* L10 PdCu (P4/mmm): hybrid DFT (HSE06) (remark: without LO-TO splitting) maximum zone-center phonon frequency (no LO-TO splitting) 209 cm⁻¹
* ordered PbS₀.₇₅Se₀.₂₅ (R3m): DFT (r2SCAN) density 7.009 g cm⁻³, average nearest-neighbor distance 2.736 angstrom, unit-cell parameter a 5.078 angstrom, lattice constant c 31.95 angstrom, average distance from the Pb site to its 4 nearest neighbors 2.884 angstrom